Crystal & Space group & System & Functional & Result \\
\hline
rhombohedral Sb & - & (0001)-oriented surface, slab thickness = 14.7 Å & DFT-PBEsol & mean nearest-neighbor separation 2.913 Å; z$_{max}$ − z$_{min}$ of the slab's atomic positions 12.63 Å; closest atom–atom distance 2.913 Å \\
L10 PdZn & - & (101)-oriented surface, slab thickness = 4.4 Å & DFT-PBE & mean nearest-neighbor separation 2.621 Å; z$_{max}$ − z$_{min}$ of the slab's atomic positions 2.456 Å; closest atom–atom distance 2.621 Å \\
Nb2CN & P4/mmm & (110) surface, 8.8 Å film & DFT-PBEsol & mean nearest-neighbor separation 2.148 Å; z$_{max}$ − z$_{min}$ of the slab's atomic positions 6.867 Å; closest atom–atom distance 2.078 Å \\
trigonal Cu1 Ga1 S1 Se1 & P3m1, no. 156 & (11-20)-oriented surface, slab thickness = 3.9 Å & DFT-PBEsol & mean nearest-neighbor separation 2.276 Å; z$_{max}$ − z$_{min}$ of the slab's atomic positions 2.787 Å; closest atom–atom distance 2.263 Å \\
monoclinic Ga3 S2 Se1 & C2/m, no. 12 & 2D form, layer number N = 1 & PBE+D3(BJ) & mean nearest-neighbor separation 2.369 Å; geometric thickness (center to center of the outermost atoms) 4.921 Å; lattice parameter a 3.665 Å; length of lattice vector b 19.00 Å \\
TiCuAl3 & P3m1 & (11-20) surface, 8.3 Å film & DFT-PBEsol & mean nearest-neighbor separation 2.556 Å; z$_{max}$ − z$_{min}$ of the slab's atomic positions 6.540 Å; closest atom–atom distance 2.375 Å \\
trigonal ordered In$_{0.5}$Ga$_{0.5}$Bi & P3m1, no. 156 & (11-20)-oriented surface, slab thickness = 9.2 Å & DFT-PBEsol & mean nearest-neighbor separation 2.772 Å; z$_{max}$ − z$_{min}$ of the slab's atomic positions 7.782 Å; closest atom–atom distance 2.711 Å \\
monoclinic Ni4 Ti1 W1 & C2/m, no. 12 & (100)-oriented surface, slab thickness = 3.9 Å & DFT-PBEsol & mean nearest-neighbor separation 2.545 Å; z$_{max}$ − z$_{min}$ of the slab's atomic positions 2.646 Å; closest atom–atom distance 2.541 Å \\